* ordered NbSe1.5Te0.5 in P-6m2, hexagonal: r²SCAN+D3(BJ) unit-cell parameter a 3.503 Å, c-axis length 26.43 Å